Calculated properties

Calculations on substitutional Lu on the W site in orthorhombic WAlO4 in Cmmm (12.5% Lu doping) with HSE06 yield an average DOS within approximately ±0.4 eV of the Fermi level of 0.033 states/eV per atom.
With PBEsol, we obtain for Mg substituting for Fe in MnFe2Si in Fm-3m (1 in 16) an average DOS within approximately ±0.4 eV of the Fermi level of 0.788 states/eV per atom, a spin polarization near the Fermi level of 82.02 %, a total magnetization of the cell of 24 μB and a largest atomic spin magnetic moment of 2.468 μB.
Calculations on a neutral Ba vacancy (site 1 of 2) in Ba4AgGe in C2/c (24-atom cell) with PBEsol yield an average DOS within approximately ±0.4 eV of the Fermi level of 0.960 states/eV per atom.
Calculations on monoclinic HfTi2TaS2Te5Se in Pm with r2SCAN+D3(BJ) yield an average DOS within approximately ±0.4 eV of the Fermi level of 0.443 states/eV per atom and a ΔH_mix relative to Hf3TaS2Te5Se (Pm) and Ti3TaS2Te5Se (Pm) of -11.73 meV atom⁻¹.
With OFR2, we obtain for monoclinic HfZr2N in C2/m an average DOS within approximately ±0.4 eV of the Fermi level of 0.576 states/eV per atom.
With r2SCAN, we obtain for a neutral Mg antisite on the Au site (site 4 of 5) in tetragonal MgPd3Au12 in P4/mmm (cell size N_atoms = 32) an average DOS within approximately ±0.4 eV of the Fermi level of 0.288 states/eV per atom.
With PBEsol, we obtain for a neutral Tl monovacancy (site 2 of 2) in orthorhombic AuTlSb in Pna21 (cell size N_atoms = 24) an average DOS within approximately ±0.4 eV of the Fermi level of 0.330 states/eV per atom.
Calculations on the neutral C interstitial in rhombohedral Ca2RhPt3 in R-3m (cell size N_atoms = 24) with HSE12s yield an average DOS within approximately ±0.4 eV of the Fermi level of 0.441 states/eV per atom.
With HSE06, we obtain for substitutional W on the Hf site in tetragonal HfNi2ZnAl4 in I4/mmm (sublattice concentration 1/4) an average DOS within approximately ±0.4 eV of the Fermi level of 0.237 states/eV per atom.
Calculations on a neutral Ca antisite on the Rh site in orthorhombic CaRh2B2 in Fddd (cell size N_atoms = 30) with TPSS yield an average DOS within approximately ±0.4 eV of the Fermi level of 0.323 states/eV per atom.
With r2SCAN, we obtain for tetragonal Zr3RuFe2 in P4/mmm an average DOS within approximately ±0.4 eV of the Fermi level of 0.753 states/eV per atom, a spin polarization near the Fermi level of -28.31 % and a largest atomic spin magnetic moment of 1.885 μB.
Calculations on Bi substituting for Cu in Ca2CuO3 in Immm (20% Bi) with mBEEF yield an average DOS within approximately ±0.4 eV of the Fermi level of 0.159 states/eV per atom.
Calculations on Co8Fe4Si3Ge in P4/mmm with MS-PBEl yield an average DOS within approximately ±0.4 eV of the Fermi level of 0.452 states/eV per atom and a largest atomic spin magnetic moment of 3.098 μB.
Calculations on C15 TaV2 in Fd-3m with MS-B86bl yield an average DOS within approximately ±0.4 eV of the Fermi level of 1.336 states/eV per atom.
Calculations on orthorhombic Ag2La4HgSn in Pmmm with OFR2 yield an average DOS within approximately ±0.4 eV of the Fermi level of 0.947 states/eV per atom.
With HSE06, we obtain for orthorhombic tantalum digermanide (TaGe2) in Fmmm an average DOS within approximately ±0.4 eV of the Fermi level of 0.237 states/eV per atom.
With HSE06, we obtain for Mg substituting for Zn (next to 2 Cu and 10 Zn) in CuZn8 in I4/mmm (1 in 24) an average DOS within approximately ±0.4 eV of the Fermi level of 0.277 states/eV per atom.
With PBEsol, we obtain for L12 VRh3 an average DOS within approximately ±0.4 eV of the Fermi level of 0.731 states/eV per atom.
Calculations on rhombohedral Ba6Pt2PdAu in R3 with WC yield an average DOS within approximately ±0.4 eV of the Fermi level of 0.554 states/eV per atom.
Calculations on modified-fluorite ruthenium dioxide with PBEsol+SOC yield an average DOS within approximately ±0.4 eV of the Fermi level of 0.546 states/eV per atom.
With rMS-RPBEl, we obtain for a neutral Fe-on-Ta antisite in TaFe4In in F-43m (24-atom cell) an average DOS within approximately ±0.4 eV of the Fermi level of 0.653 states/eV per atom, a spin polarization near the Fermi level of 1.06 %, a total magnetization of the cell of 32.31 μB and a largest atomic spin magnetic moment of 2.968 μB.
With HSE06, we obtain for orthorhombic Ba2In5Al3 in C222 an average DOS within approximately ±0.4 eV of the Fermi level of 0.229 states/eV per atom.
Calculations on substitutional Sb on the Sn site in tetragonal Rh3BSn in I4/mcm (sublattice concentration 1/6) with r2SCAN+SOC yield an average DOS within approximately ±0.4 eV of the Fermi level of 0.441 states/eV per atom.
With TM, we obtain for orthorhombic Ni2AgZnF8 in Cmmm (remark: not the ground state; doubtful: the average over energy may be far from the value at the Fermi level itself, and can even change the other way) an average DOS within approximately ±0.4 eV of the Fermi level of 0.436 states/eV per atom and a spin polarization near the Fermi level of -12.78 %.